Simulation summary

| Compound | Space group | Method | H-site Vzz [×10²¹ V/m²] | (Vxx − Vyy)/Vzz at the H site | H quadrupolar coupling magnitude [MHz] | Highest ν_NQR(H) [MHz] |
|---|---|---|---|---|---|---|
| Al4Si2O8(OH)F3 | Pc | DFT (r2SCAN) | 4.20 | 0.10 | 0.290 | 0.225 |